1. rock-salt PbSe (space group Fm-3m, cubic), -3.6% [111] uniaxial strain: DFT (PBEsol) (remark: without LO-TO splitting) top zone-centre optical mode 66 cm^-1 [expt.: unstrained PbSe (Fm-3m): zone-centre TO phonon 5.4 meV (far-infrared reflection)]
2. tantalum silicide TaSi (space group I4_1md, tetragonal), in the unit cell of TaAs: r²SCAN+SOC N(E) within ~0.2 eV of E_F 0.796 states/eV per atom, average Fermi velocity 2.329 10⁵ m/s
3. scandium zinc aluminum oxide ScZnAlO4 (space group R3m, rhombohedral): PBE0 calculated E_g (direct) 5.790 eV
4. barium gallium tantalum oxide Ba2GaTaO6 (space group Fm-3m, cubic): hybrid DFT (HSE06) calculated E_g (direct) 5.577 eV, modulus of rigidity (Hill average) 91.64 GPa, Young's modulus (Voigt–Reuss–Hill average) 233.4 GPa, stiffness matrix element C11 252.2 GPa, stiffness matrix element C12 131.8 GPa, stiffness matrix element C44 121.5 GPa
5. ordered CuAlSe0.5S1.5 (space group C2, monoclinic): PET-MAD-S 1.6 (machine-learned potential) cell volume per atom 19.1 A^3/atom
6. intermetallic Y4HfRu (space group P4/mmm, tetragonal), in the unit cell of Sc4HfRu: TM N(E) within ~0.2 eV of E_F 0.991 states/eV per atom
7. CdHg5S2Se4 (space group P1), -1% biaxial strain in the (001) plane: Stillinger-Weber (force field) frequency of the lowest Γ-point optical mode (negative values denote imaginary frequencies) 51.77 cm^-1
8. Ga2NP (space group P3m1, trigonal): DFT (PBEsol) cell volume per atom 15.5 A^3/atom
9. HfNbTiN3 (space group P312): PET-OMat-S (machine-learned potential) B_0 256 GPa
10. CsRbLi2Cl4 (space group Amm2): DFT (PBEsol) B_0 19 GPa
11. Al4AsSbBi2 (space group P2/m), at 0.5 GPa: N12 cell volume per atom 22.0 A^3/atom
12. barium lead tin sulfide Ba2Pb3SnS6 (space group C2, monoclinic): TASK effective mass of electrons 0.27 m0
13. intermetallic AgAl (space group P2_13, cubic): OFR2 N(E) within ~0.2 eV of E_F 0.212 states/eV per atom
14. intermetallic RuCuAl6 (space group Fm-3m, cubic): DFT (PBEsol) frequency of the lowest Γ-point optical mode (negative values denote imaginary frequencies) 101.9 cm^-1, electron-phonon coupling constant λ 0.739, electron mean free path at 300 K 5.262 nm
15. barium lutetium zinc selenide BaLu2ZnSe5 (space group I4/mcm, tetragonal): hybrid DFT (HSE06) calculated electronic band gap 1.43 eV
16. RbAlBr3Cl3 (space group P1): r²SCAN+D3(BJ)-ATM (remark: doubtful) effective mass of electrons 1.14 m0